Task: estimate the PET-OMat-S (machine-learned potential) result for tetragonal Hf2IrPtCu2Al2 (space group P-4m2, no. 115).
Answer: second-order elastic constant C44 32.11 GPa, ν (Hill average) 0.440, longitudinal wave velocity of the polycrystalline aggregate 3.985 km/s, transverse sound velocity v_t of the polycrystalline aggregate 1.302 km/s and elastic-constant Debye temperature T_D 176.2 K

Task: estimate the MACE-MPA-0 (machine-learned potential) result for Zr6IrSb2 (space group P-62m).
Answer: second-order elastic constant C44 71.26 GPa, ν (Hill average) 0.301, longitudinal wave velocity of the polycrystalline aggregate 4.706 km/s, transverse sound velocity v_t of the polycrystalline aggregate 2.508 km/s and elastic-constant Debye temperature T_D 299.0 K

Task: estimate the r2SCAN result for cubic NbRu2Zn (space group Fm-3m, no. 225).
Answer: second-order elastic constant C44 112.3 GPa, ν (Hill average) 0.329, longitudinal wave velocity of the polycrystalline aggregate 5.859 km/s, transverse sound velocity v_t of the polycrystalline aggregate 2.960 km/s and elastic-constant Debye temperature T_D 404.7 K

Task: estimate the MACE-MPA-0 (machine-learned potential) result for tetragonal CrNi6Bi (space group P4/mmm, no. 123).
Answer: second-order elastic constant C44 60.08 GPa, ν (Hill average) 0.322, longitudinal wave velocity of the polycrystalline aggregate 5.032 km/s, transverse sound velocity v_t of the polycrystalline aggregate 2.579 km/s and elastic-constant Debye temperature T_D 369.8 K